Relaxed structures from a DFT study of these cases:
- N on O's site with added H near the interface of amorphous Al2O3 on amorphous InGaZnO4
- N on O's site near the interface of amorphous Al2O3 on amorphous InGaZnO4

They can include metastable forms and reference structures, such as a clean host or a free molecule. Learned potentials proposed many of the starting structures, and made any amorphous part.

A periodic cell (Al52Ga20HIn20NO157Zn20, charge +2), relaxed in HSE06:
271
Lattice="11 0 0 0 11 0 0 0 25.6374" pbc="T T T"
Ga 8.312 3.682 0.168
O 0.251 9.867 0.227
O 7.522 9.442 0.303
In 2.519 3.86 0.448
Zn 3.481 0.548 0.637
Zn 6.813 0.201 0.725
O 5.68 7.156 0.69
O 8.951 5.295 0.927
Ga 5.74 5.243 0.981
In 10.923 6.104 1.017
In 9.389 9.091 1.05
In 3.553 7.5 1.061
O 1.392 7.673 1.125
O 5.819 3.158 1.184
O 3.856 5.26 1.433
Zn 10.857 2.794 1.548
O 3.01 2.193 1.647
O 8.93 2.65 1.582
O 3.343 9.822 1.585
O 0.287 0.883 1.675
Zn 1.453 9.636 1.811
O 0.675 4.426 2.148
O 9.665 7.502 2.44
O 5.87 0.316 2.493
Ga 5.865 2.158 2.673
Zn 8.464 5.777 2.733
O 8.794 10.437 2.71
O 6.404 5.453 2.788
Ga 10.386 0.236 3.141
O 4.224 7.667 3.059
Zn 4.323 4.731 3.283
In 4.297 9.916 3.434
Ga 2.857 2.053 3.455
Zn 8.846 2.826 3.475
O 0.477 9.677 3.538
O 0.989 6.59 3.767
O 4.607 2.841 3.893
In 6.109 7.238 3.921
Ga 10.723 7.936 3.895
O 7.126 2.175 4.045
Ga 0.555 4.766 3.981
O 9.487 4.604 4.085
O 2.932 0.383 4.155
O 10.142 1.589 4.315
O 1.705 3.171 4.311
Zn 2.725 7.159 4.324
In 7.459 10.913 4.424
O 5.989 9.284 4.547
O 7.95 6.92 4.826
O 3.46 5.404 4.851
Zn 1.685 10.157 5.104
O 3.138 8.853 5.169
H 4.423 6.116 5.475
Ga 5.826 2.446 5.599
Zn 10.99 2.582 5.722
O 10.546 7.948 5.681
In 8.382 5.099 5.802
O 5.251 6.672 5.849
O 8.897 10.24 5.813
O 0.531 4.706 5.905
O 6.389 0.75 6.054
In 2.606 3.948 6.154
O 6.725 3.969 6.342
In 8.661 8.262 6.5
In 4.797 8.705 6.47
O 4.181 2.482 6.557
Zn 0.119 6.388 6.745
O 0.972 10.506 6.854
O 1.42 2.366 7.032
O 9.607 2.361 7.212
Zn 2.755 0.838 7.262
Zn 5.54 5.304 7.285
In 9.914 0.2 7.385
O 9.173 6.197 7.371
O 6.832 8.805 7.427
O 1.558 7.266 7.649
O 4.194 10.444 7.56
O 3.692 4.694 7.856
Ga 0.988 8.969 7.968
In 6.316 10.976 8.012
O 4.367 7.871 8.428
Ga 4.27 2.876 8.459
O 10.176 8.94 8.466
In 8.014 2.759 8.628
O 8.282 0.284 8.709
O 5.996 2.033 8.68
Zn 2.921 6.428 8.693
In 0.354 2.884 8.783
O 3.059 1.621 9.075
N 6.178 5.654 9.084
O 10.924 0.874 9.349
O 7.319 4.799 9.336
In 6.432 7.859 9.284
Ga 3.861 9.487 9.273
O 2.046 9.646 9.336
Zn 9.161 5.641 9.369
O 9.648 3.736 9.627
O 5.612 9.888 9.836
O 1.622 4.062 9.912
Zn 1.746 0.407 10.024
Ga 9.909 8.125 10.149
O 8.204 7.351 10.253
O 4.525 3.451 10.351
O 10.79 6.538 10.353
Ga 4.924 5.259 10.491
In 9.298 0.332 10.623
O 3.46 6.452 10.56
O 7.891 1.941 10.711
Zn 5.937 2.01 10.703
Ga 2.764 3.084 11.039
O 9.828 9.48 11.389
O 2.038 1.491 11.555
In 1.049 5.364 11.594
O 3.455 9.321 11.643
In 9.16 3.169 11.757
Ga 4.284 7.503 11.975
Zn 5.214 10.278 12.006
O 5.505 5.928 12.101
Zn 7.555 6.519 12.064
O 5.287 1.162 12.244
O 5.908 8.452 12.219
O 0.001 3.662 12.33
O 2.811 4.334 12.383
O 10.05 1.094 12.485
O 8.146 4.756 12.515
Ga 0.864 1.314 12.93
Ga 9.837 8.988 13.202
Ga 2.349 9.149 13.194
O 3.228 7.397 13.444
O 8.338 7.862 13.353
O 0.582 8.315 13.38
Zn 4.312 4.811 13.456
O 0.544 5.657 13.639
Ga 5.995 1.917 13.741
O 1.547 10.79 13.743
O 7.845 2.224 13.814
O 5.862 3.753 13.933
Ga 6.707 8.563 13.918
Al 0.051 4.039 14.142
Al 7.697 4.115 14.102
O 6.423 10.334 14.166
O 0.794 2.412 14.359
Al 0.66 7.047 14.631
O 9.574 10.039 14.682
In 9.286 1.114 14.869
O 9.403 3.895 14.89
O 3.12 9.292 15.018
O 7.405 5.618 15.089
O 4.117 5.735 15.289
Al 3.629 7.566 15.284
O 5.714 7.669 15.3
O 5.35 1.481 15.441
Al 1.928 10.495 15.493
O 10.23 7.313 15.617
O 1.984 6.812 15.719
O 3.06 3.422 15.766
Al 6.228 10.978 15.772
Al 5.783 5.795 15.878
O 0.689 4.288 16
Al 8.669 6.536 15.998
Al 1.387 2.533 16.071
Al 2.451 5.082 16.052
Al 9.856 9.032 16.193
O 7.859 0.375 16.324
O 2.221 1.002 16.273
O 0.548 9.691 16.32
Al 4.59 2.813 16.399
O 8.181 8.266 16.362
O 10.488 1.925 16.523
Al 9.761 3.622 16.697
O 5.712 4.169 16.764
O 5.555 9.784 16.856
Al 6.525 8.248 16.979
O 8.924 5.226 17.207
O 8.043 2.902 17.288
O 3.926 7.708 17.283
O 6.604 6.422 17.433
Al 7.245 4.439 17.618
Al 7.888 1.25 17.842
O 2.499 5.242 17.824
O 2.776 10.229 17.753
O 4.269 1.994 17.916
Al 4.199 9.334 17.866
O 1.535 2.607 18.027
Al 1.05 9.636 18.019
Al 2.639 1.08 18.115
Al 2.71 6.907 18.316
O 10.146 9.136 18.395
O 10.333 3.57 18.492
Al 10.88 1.826 18.616
Al 1.158 4.331 18.64
O 1.36 8.001 18.554
O 6.465 0.603 18.679
O 0.846 0.224 18.806
O 9.311 0.88 18.799
O 6.746 8.533 18.756
O 0.134 5.783 18.919
Al 9.457 5.096 19.214
Al 7.211 6.823 19.184
Al 10.697 7.482 19.246
O 7.449 4.809 19.345
O 8.952 6.884 19.348
Al 5.081 1.568 19.454
Al 9.481 10.318 19.592
O 4.565 9.389 19.657
Al 6.381 10.022 19.799
O 3.348 0.934 19.884
O 3.462 6.764 19.922
O 1.914 4.245 20.321
O 0.461 1.929 20.422
O 5.933 2.877 20.429
O 5.958 6.448 20.404
O 8.007 10.187 20.492
Al 0.961 0.208 20.684
Al 4.837 7.811 20.736
Al 6.146 4.681 20.785
O 5.585 0.413 20.915
O 9.745 4.714 20.937
O 2.084 9.788 20.852
Al 3.752 10.52 20.933
Al 2.95 5.501 21.043
O 0.103 7.521 20.976
O 10.454 10.328 21.023
Al 1.312 3.011 21.446
O 6.176 8.848 21.498
Al 6.546 1.759 21.745
O 4.369 4.615 21.681
Al 1.665 8.178 21.742
Al 0.037 5.805 21.772
O 3.604 8.216 22.012
O 1.803 6.292 22.118
Al 7.617 9.616 22.109
O 8.213 2.314 22.213
O 7.183 4.841 22.3
Al 8.868 4.148 22.382
O 0.963 0.466 22.509
O 2.679 2.448 22.503
O 0.439 3.979 22.594
Al 10.611 10.2 22.814
O 3.864 10.929 22.755
Al 4.121 3.369 22.916
O 9.064 9.047 22.957
O 7.09 0.108 23.084
O 5.567 2.353 23.126
O 9.808 5.957 23.07
Al 2.439 0.832 23.276
O 0.782 8.854 23.261
Al 4.147 7.928 23.632
Al 8.471 1.411 23.746
Al 6.587 5.753 23.691
O 5.051 6.476 23.703
Al 9.279 7.449 23.743
Al 5.363 10.845 23.711
O 9.931 0.442 24.138
O 9.294 3.574 24.148
O 7.589 7.147 24.217
Al 0.07 3.891 24.27
O 5.362 9.143 24.261
O 4.049 3.467 24.694
O 2.833 8.036 24.778
O 2.095 0.506 24.935
Al 5.693 2.606 25.025
Al 1.038 8.386 24.988
O 7.463 1.913 25.135
O 6.651 4.559 25.061
O 5.17 0.778 25.241
O 1.037 5.066 25.174
O 10.271 7.657 25.204
Al 6.531 8.188 25.193
O 0.525 2.526 25.299
Al 0.371 0.695 25.436

A periodic cell (Al52Ga20HIn20NO157Zn20), relaxed in HSE06:
271
Lattice="11 0 0 0 11 0 0 0 25.6374" pbc="T T T"
O 7.468 9.446 0.215
O 0.277 9.841 0.179
Ga 8.319 3.695 0.337
In 2.53 3.801 0.484
O 5.556 7.117 0.632
Zn 3.561 0.432 0.688
Zn 7.04 0.298 0.805
In 9.353 9.042 0.888
Ga 5.721 5.197 1.096
O 9.114 5.232 1.078
In 3.519 7.382 1.129
O 1.388 7.671 1.126
O 5.817 3.149 1.215
In 0.008 6.097 1.167
O 3.834 5.183 1.52
O 2.911 2.024 1.605
Zn 10.908 2.799 1.596
O 0.321 0.873 1.667
O 8.991 2.628 1.732
O 3.31 9.752 1.743
Zn 1.388 9.572 1.818
O 0.948 4.36 2.046
O 8.703 10.592 2.258
O 6.022 0.467 2.54
O 9.39 7.674 2.468
O 6.566 5.593 2.689
Ga 5.734 2.277 2.809
Zn 8.453 5.929 2.828
Ga 10.252 0.231 2.978
O 3.923 7.336 3.234
Ga 2.665 1.931 3.408
Zn 3.922 4.761 3.503
O 0.515 6.593 3.539
O 0.31 9.689 3.469
Zn 8.789 2.845 3.638
In 4.061 9.557 3.653
O 4.253 2.815 3.784
Ga 0.694 4.642 3.874
In 7.295 10.421 3.91
Ga 10.333 8.066 4.031
O 1.17 2.742 4.098
O 6.931 2.821 4.113
O 9.824 4.449 4.234
Zn 2.256 7.043 4.229
O 5.917 8.937 4.182
In 5.929 6.809 4.311
O 2.913 0.331 4.405
O 9.854 1.266 4.437
O 2.343 5.109 4.737
O 7.972 6.582 4.975
O 8.911 9.455 4.951
O 5.057 5.041 5.119
Zn 1.395 10.149 5.065
O 2.731 8.713 5.178
Ga 5.941 3.415 5.571
O 7.185 0.44 5.739
Zn 0.334 2.253 5.764
O 10.652 7.829 5.838
In 8.879 4.824 6.058
In 9.294 0.206 6.176
Zn 3.349 1.041 6.357
O 5.362 7.281 6.527
In 8.618 7.965 6.487
O 4.562 2.565 6.551
In 2.806 4.145 6.571
O 0.367 10.689 6.578
O 1.898 2.255 6.902
O 9.86 2.861 6.902
N 7.137 4.073 6.928
H 6.041 7.908 6.936
In 3.664 8.405 7.016
O 0.926 4.826 7.235
Zn 0.34 6.589 7.152
O 4.296 10.477 7.166
Zn 5.786 5.468 7.404
O 9.296 6.263 7.593
In 6.47 10.878 7.6
O 7.103 8.77 7.698
O 1.707 7.93 7.763
Ga 0.763 9.557 7.976
O 8.539 0.475 8.084
O 4.142 4.622 8.118
In 8.113 2.628 8.239
Ga 4.6 2.775 8.547
In 0.239 3.397 8.633
O 6.206 1.839 8.654
O 10.165 9.208 8.818
O 4.234 8.497 9.044
Ga 3.97 10.431 9.119
O 3.574 1.291 9.19
Zn 8.319 5.641 9.207
O 6.217 6.125 9.287
O 2.03 10.063 9.263
O 10.981 1.457 9.486
O 9.216 3.925 9.512
Zn 2.307 7.887 9.744
In 6.377 8.269 9.705
O 5.844 10.401 9.689
Zn 1.74 0.921 9.895
In 9.551 0.061 9.952
O 1.754 3.925 9.986
Ga 4.8 5.351 10.297
Ga 10.049 8.046 10.296
O 4.675 3.499 10.382
O 8.36 7.262 10.352
O 0.576 7.078 10.485
Zn 6.263 1.223 10.56
O 8.18 1.47 10.601
O 3.342 6.519 10.686
Ga 2.991 3.075 11.147
O 9.852 9.532 11.415
In 9.214 2.911 11.613
In 1.311 5.392 11.567
O 2.236 1.494 11.678
O 3.388 9.36 11.856
O 5.522 5.997 11.988
Ga 4.289 7.549 11.996
O 5.925 8.567 11.966
O 10.936 3.831 12.108
Zn 7.591 6.341 12.066
O 5.325 1.232 12.224
O 8.169 4.563 12.397
O 2.929 4.337 12.456
Zn 4.966 10.376 12.458
O 10.205 1.236 12.818
Ga 1.038 1.339 13.054
Ga 9.846 9.009 13.178
O 8.339 7.824 13.264
Ga 2.302 9.126 13.347
Zn 4.416 4.958 13.423
O 3.32 7.355 13.518
O 0.58 8.292 13.479
Ga 5.979 2.066 13.695
O 0.681 5.614 13.671
O 7.823 2.226 13.824
Ga 6.722 8.499 13.795
Al 0.026 4.02 13.868
O 1.582 10.801 13.912
O 5.915 3.875 13.992
Al 7.804 4.082 14.058
O 6.247 10.231 14.094
O 1.073 2.679 14.309
Al 0.683 6.979 14.691
O 9.539 9.973 14.676
In 9.341 1.094 14.786
O 9.524 3.906 14.832
O 7.508 5.602 15.038
O 3.139 9.247 15.104
O 5.777 7.636 15.226
Al 3.689 7.524 15.336
O 5.338 1.48 15.372
O 4.179 5.717 15.361
O 10.244 7.248 15.654
Al 1.985 10.467 15.653
Al 6.206 10.965 15.697
Al 5.876 5.698 15.834
O 2.025 6.782 15.77
O 3.107 3.425 15.862
Al 1.425 2.555 16.088
Al 2.523 5.073 16.133
Al 8.674 6.502 16.073
Al 9.874 8.987 16.143
O 7.845 0.331 16.229
O 2.275 1.03 16.306
O 10.569 1.903 16.384
Al 4.628 2.775 16.425
O 0.743 4.282 16.402
O 8.219 8.254 16.382
O 0.532 9.671 16.381
Al 9.887 3.593 16.668
O 5.792 4.104 16.769
O 5.566 9.772 16.814
Al 6.541 8.23 16.942
O 8.118 2.805 17.232
O 8.95 5.141 17.205
O 3.999 7.694 17.305
O 6.679 6.401 17.366
Al 7.321 4.306 17.623
O 2.773 10.194 17.705
Al 7.94 1.158 17.78
O 4.339 1.94 17.938
O 2.63 5.235 17.898
Al 4.23 9.333 17.867
O 1.559 2.536 18.113
Al 1.037 9.589 18.085
Al 2.676 1.068 18.152
Al 2.783 6.9 18.353
O 10.318 3.483 18.523
Al 1.153 4.323 18.487
O 10.197 9.08 18.5
O 1.41 7.959 18.584
O 6.529 0.543 18.666
Al 10.929 1.794 18.726
O 6.755 8.492 18.727
O 9.368 0.802 18.751
O 0.126 5.75 18.848
O 0.884 0.178 18.872
Al 9.481 5.039 19.204
Al 7.22 6.773 19.151
O 7.47 4.736 19.331
O 8.958 6.827 19.333
Al 10.714 7.426 19.256
Al 5.156 1.512 19.481
Al 9.514 10.282 19.638
O 4.58 9.351 19.651
Al 6.413 9.964 19.801
O 3.383 0.891 19.893
O 3.49 6.753 19.967
O 1.863 4.25 20.305
O 5.976 6.383 20.372
O 0.464 1.877 20.504
O 6.003 2.798 20.486
O 8.03 10.156 20.511
Al 0.995 0.162 20.745
Al 6.17 4.617 20.802
Al 4.87 7.76 20.763
O 5.604 0.349 20.891
O 9.775 4.695 20.93
O 2.116 9.748 20.87
Al 2.957 5.45 21.027
O 0.132 7.453 20.983
Al 3.797 10.484 20.953
O 10.471 10.311 21.079
Al 1.325 3.017 21.453
O 6.222 8.78 21.469
O 4.377 4.548 21.645
Al 6.599 1.652 21.845
Al 0.072 5.757 21.785
Al 1.697 8.137 21.753
O 3.631 8.202 22.033
O 1.839 6.252 22.139
Al 7.612 9.611 22.138
O 8.268 2.322 22.259
O 7.203 4.828 22.323
Al 8.896 4.178 22.389
O 2.69 2.444 22.52
O 1.01 0.407 22.562
O 0.431 3.959 22.619
O 3.904 10.933 22.767
Al 4.152 3.352 22.939
Al 10.625 10.18 22.865
O 7.006 0.082 23.03
O 9.063 9.029 22.999
O 9.783 5.9 23.067
O 5.611 2.366 23.172
Al 2.485 0.823 23.304
O 0.789 8.801 23.255
O 5.051 6.39 23.625
Al 6.598 5.705 23.743
Al 4.138 7.84 23.653
Al 9.265 7.405 23.752
Al 5.374 10.79 23.773
Al 8.704 1.692 23.868
O 9.986 0.479 24.175
O 9.326 3.506 24.215
O 5.323 9.078 24.246
Al 0.111 3.912 24.315
O 7.58 7.118 24.258
O 4.069 3.452 24.718
O 2.832 7.954 24.802
O 2.166 0.465 24.96
Al 1.052 8.327 24.977
Al 5.707 2.57 25.078
O 6.722 4.57 25.146
O 7.528 1.931 25.203
O 1.054 5.1 25.181
O 10.287 7.596 25.193
Al 6.481 8.162 25.216
O 5.219 0.744 25.284
O 0.573 2.522 25.307
Al 0.446 0.683 25.448

A periodic cell (Al52Ga20HIn20NO157Zn20), relaxed in HSE06:
271
Lattice="11 0 0 0 11 0 0 0 25.6374" pbc="T T T"
O 7.451 9.43 0.229
O 0.276 9.832 0.175
Ga 8.301 3.695 0.349
In 2.503 3.777 0.459
O 5.547 7.098 0.639
Zn 7.013 0.3 0.749
Zn 3.545 0.41 0.673
In 9.355 9.039 0.865
Ga 5.701 5.184 1.11
O 9.068 5.25 1.088
In 10.979 6.079 1.145
In 3.495 7.355 1.121
O 1.357 7.65 1.119
O 5.825 3.128 1.237
O 3.809 5.154 1.488
O 2.886 2.005 1.578
Zn 10.898 2.782 1.614
O 0.317 0.859 1.67
O 3.279 9.738 1.725
O 8.974 2.636 1.752
Zn 1.36 9.539 1.833
O 0.924 4.365 2.027
O 8.744 10.594 2.22
O 6.043 0.444 2.505
O 9.342 7.711 2.485
O 6.515 5.546 2.725
Ga 5.704 2.235 2.821
Zn 8.379 5.989 2.817
Ga 10.266 0.233 2.999
O 3.866 7.305 3.21
Ga 2.621 1.886 3.381
Zn 3.862 4.703 3.443
O 0.286 9.673 3.497
O 0.477 6.585 3.563
In 4.028 9.511 3.633
Zn 8.758 2.842 3.65
In 7.315 10.271 3.748
O 4.21 2.758 3.756
Ga 0.656 4.618 3.854
O 1.091 2.679 4.022
Ga 10.307 8.027 4.052
O 5.898 8.886 4.075
O 6.896 2.644 4.234
O 9.809 4.407 4.239
Zn 2.237 7.014 4.253
O 2.907 0.301 4.385
In 5.856 6.767 4.383
O 9.791 1.224 4.473
O 2.296 5.062 4.695
O 7.973 6.557 4.924
O 8.808 9.447 4.982
O 4.95 4.959 5.055
Zn 1.429 10.102 5.071
O 2.756 8.684 5.19
H 6.944 1.31 5.256
O 7.075 0.405 5.623
Ga 5.903 3.485 5.616
Zn 0.321 2.293 5.756
O 10.551 7.87 5.868
In 8.898 4.848 6.062
In 9.384 0.071 6.18
Zn 3.363 1.04 6.336
O 5.401 7.199 6.431
In 8.437 7.921 6.497
O 4.626 2.5 6.559
In 2.828 4.194 6.555
O 0.432 10.684 6.586
O 1.928 2.298 6.821
O 9.896 2.97 6.91
N 7.135 4.123 6.924
In 3.85 8.359 6.982
Zn 0.329 6.651 7.137
O 4.345 10.489 7.172
O 0.968 4.904 7.262
Zn 5.809 5.58 7.434
O 9.265 6.285 7.598
O 1.777 7.944 7.732
In 6.464 10.915 7.679
O 7.278 8.961 7.862
O 8.548 0.553 7.973
Ga 0.845 9.552 7.987
O 4.179 4.607 8.082
In 8.14 2.689 8.23
Ga 4.617 2.788 8.532
In 0.253 3.47 8.64
O 6.244 1.868 8.661
O 10.238 9.265 8.841
O 4.269 8.502 9.049
Ga 3.962 10.439 9.124
O 3.577 1.325 9.163
Zn 8.342 5.672 9.239
O 6.253 6.139 9.334
O 2.063 10.097 9.284
O 10.988 1.5 9.445
O 9.233 3.953 9.529
Zn 2.363 7.82 9.678
In 6.397 8.3 9.695
O 5.799 10.45 9.757
In 9.58 0.075 9.902
Zn 1.746 0.966 9.868
O 1.776 3.95 9.99
Ga 10.091 8.078 10.305
O 4.704 3.51 10.383
Ga 4.86 5.357 10.356
O 8.411 7.279 10.379
O 0.614 7.088 10.471
Zn 6.279 1.267 10.579
O 8.21 1.472 10.562
O 3.386 6.514 10.697
Ga 3.015 3.088 11.141
O 9.871 9.564 11.419
In 9.231 2.913 11.609
In 1.333 5.408 11.576
O 2.239 1.513 11.665
O 3.415 9.371 11.869
O 5.55 6.011 12.036
Ga 4.308 7.571 12.003
O 5.951 8.575 11.965
O 10.947 3.849 12.104
Zn 7.632 6.359 12.076
O 5.332 1.261 12.234
O 8.174 4.561 12.393
Zn 4.997 10.393 12.428
O 2.947 4.341 12.46
O 10.213 1.259 12.82
Ga 1.05 1.354 13.047
Ga 9.857 9.031 13.177
O 8.357 7.838 13.28
Ga 2.314 9.137 13.342
Zn 4.421 4.974 13.438
O 3.326 7.359 13.519
O 0.589 8.304 13.481
Ga 5.982 2.08 13.71
O 0.693 5.623 13.678
O 7.827 2.233 13.825
Ga 6.732 8.508 13.793
Al 0.033 4.03 13.865
O 1.588 10.813 13.904
O 5.922 3.888 14.012
Al 7.812 4.09 14.057
O 6.257 10.241 14.091
O 1.079 2.688 14.309
Al 0.689 6.993 14.693
O 9.548 9.987 14.681
In 9.346 1.103 14.786
O 9.531 3.913 14.831
O 7.518 5.61 15.038
O 3.141 9.254 15.106
O 5.782 7.643 15.225
Al 3.693 7.533 15.335
O 5.34 1.486 15.38
O 4.182 5.726 15.368
Al 1.985 10.477 15.643
O 10.252 7.258 15.66
Al 6.209 10.97 15.694
Al 5.883 5.701 15.829
O 2.029 6.791 15.776
O 3.11 3.433 15.864
Al 1.429 2.563 16.087
Al 2.526 5.081 16.135
Al 8.681 6.512 16.072
Al 9.878 8.997 16.149
O 7.846 0.338 16.229
O 2.278 1.035 16.304
O 10.573 1.909 16.388
Al 4.63 2.783 16.429
O 0.746 4.288 16.407
O 8.222 8.261 16.383
O 0.539 9.679 16.378
Al 9.89 3.601 16.667
O 5.793 4.111 16.772
O 5.569 9.777 16.812
Al 6.542 8.234 16.938
O 8.119 2.813 17.23
O 8.953 5.148 17.206
O 4 7.7 17.306
O 6.681 6.406 17.364
Al 7.322 4.314 17.622
O 2.777 10.202 17.711
Al 7.937 1.165 17.778
O 4.338 1.949 17.941
O 2.63 5.24 17.902
Al 4.233 9.339 17.864
Al 2.677 1.074 18.149
O 1.56 2.539 18.113
Al 1.042 9.594 18.079
Al 2.782 6.906 18.351
O 10.319 3.489 18.521
Al 1.151 4.327 18.482
O 10.194 9.084 18.486
O 1.409 7.965 18.583
O 6.527 0.549 18.666
O 9.363 0.806 18.749
Al 10.927 1.796 18.715
O 6.751 8.496 18.726
O 0.125 5.756 18.846
O 0.879 0.179 18.868
Al 7.216 6.777 19.148
Al 9.479 5.045 19.197
Al 10.712 7.432 19.249
O 7.466 4.743 19.33
O 8.955 6.834 19.33
Al 5.155 1.518 19.481
Al 9.509 10.283 19.629
O 4.577 9.355 19.652
Al 6.409 9.97 19.797
O 3.381 0.899 19.893
O 3.484 6.757 19.968
O 1.854 4.252 20.305
O 5.973 6.387 20.372
O 0.455 1.876 20.497
O 6.003 2.802 20.486
O 8.027 10.156 20.508
Al 0.986 0.161 20.738
Al 6.167 4.621 20.799
Al 4.864 7.762 20.762
O 5.603 0.353 20.891
O 9.768 4.7 20.923
O 2.112 9.75 20.868
Al 3.791 10.489 20.946
Al 2.95 5.45 21.024
O 0.127 7.456 20.978
O 10.465 10.304 21.072
Al 1.314 3.015 21.447
O 6.214 8.783 21.473
O 4.371 4.549 21.642
Al 1.692 8.136 21.748
Al 6.596 1.656 21.843
Al 0.064 5.759 21.775
O 3.622 8.197 22.034
O 1.829 6.247 22.137
Al 7.606 9.612 22.134
O 8.268 2.322 22.259
O 7.196 4.826 22.325
Al 8.894 4.181 22.383
O 2.68 2.445 22.517
O 0.997 0.409 22.554
O 0.405 3.943 22.614
O 3.895 10.931 22.759
Al 4.146 3.348 22.933
Al 10.619 10.177 22.858
O 7 0.079 23.032
O 9.054 9.025 22.997
O 9.772 5.897 23.059
O 5.608 2.369 23.169
Al 2.474 0.822 23.293
O 0.783 8.8 23.252
O 5.04 6.383 23.632
Al 6.585 5.693 23.748
Al 9.247 7.399 23.742
Al 4.127 7.832 23.653
Al 5.363 10.781 23.763
Al 8.701 1.694 23.868
O 9.978 0.474 24.176
O 9.31 3.508 24.226
Al 0.094 3.897 24.309
O 7.567 7.106 24.262
O 5.309 9.072 24.251
O 4.06 3.442 24.714
O 2.818 7.938 24.801
O 2.153 0.459 24.946
Al 1.042 8.318 24.971
Al 5.699 2.575 25.078
O 7.522 1.928 25.201
O 6.695 4.55 25.151
O 1.034 5.091 25.165
O 10.272 7.588 25.182
Al 6.465 8.148 25.221
O 5.207 0.741 25.272
O 0.556 2.513 25.311
Al 0.44 0.672 25.447
